Computed values

## monoclinic CaSnI4 in C2/m, no. 12
r2SCAN with the gap of HSE06, with independent particles results
film k at 248 nm: 1.30
film n at 248 nm: 2.66